[PBEsol] Si (Fd-3m), ordered alloy with Pb substituting for 1 of 16 Si atoms, Si₁₅Pb (F-43m), uncharged cell, stretched in the [111] direction with all other strains free to relax: true tensile stress at 15% strain = 16.6 GPa, true tensile stress at 16.7% strain = 16.8 GPa, true tensile stress at 17.5% strain = 16.7 GPa, true tensile stress at 18.8% strain = 16.5 GPa, true tensile stress at 20% strain = 15.6 GPa
[ωB97M-V//ωB97X-D3(BJ)] the gas-phase reaction Ru(C2H5)Cp(CO) + B(OH)(OSiH3)2 → RuH(OB(OSiH3)2)(C2H5)Cp(CO), second reactant: a molecular model of boron's hydroxyl; surface modeled: silica: Eckart tunnelling factor κ at 100 °C for the highest TS = 2.4, Eckart tunnelling factor κ at 200 °C for the highest TS = 1.7, Eckart tunnelling factor κ at 300 °C for the highest TS = 1.4, Eckart tunnelling factor κ at 400 °C for the highest TS = 1.3
[r²SCAN on r²SCAN+rVV10 geometries] hydrogenated amorphous silicon nitride (SiN:H) with 20% H (modelled as Si44N62H26), reaction Si-H + H2 → Si-H + H2 of one molecule with one Si-H bond, at one 1.49 Å bond picked for a low transition state, with the attacked Si bonded to 1 H and 3 N, and the leaving H to 1 Si (remark: the same calculation in r2SCAN+rVV10 missed its lab check on reaction energies; the glass is a bond-switching model; an exchange, so it measures only a rearrangement of the glass): energy of reaction (referenced to the free gas and pristine glass, with the byproduct desorbed to the gas phase, negative when favorable) = 0.00 eV
[r2SCAN] amorphous gallium zinc oxide with an atomic Ga:Zn ratio of 1:2, O atom (bonded to 1 Ga and 2 Zn; 3.09 Å from the defect) at interstitial H (charge -1; as H on metal; nearest metals Zn at 1.6 Å, Zn at 1.6 Å, Zn at 2.6 Å, Zn at 2.8 Å and Zn at 3.5 Å) (remark: such values missed their lab check; a learned potential made the glass; usually not the lowest form at this charge; includes a lasting rearrangement of the glass): ¹⁷O QCC (C_Q) = 4.69 MHz, η (EFG) = 0.48